Q: What does TASK give for a regular Si-Si bond near the interface of SiO2 on Si0.75Ge0.25(001) strained to Si (1.6 Å into the Si0.75Ge0.25 from interface 1, at a site bonded to 1 O + 3 Si) (remark: one site in one model; the same calculation in HSE06 missed its lab check)?
A: The U_eff (q = +1) is -0.95 eV.